r²SCAN+rVV10 gives free-standing 2H-MoSe₂ monolayer with an adsorbed S atom a lowest-energy charge state for a mid-gap Fermi level of 0.00 e.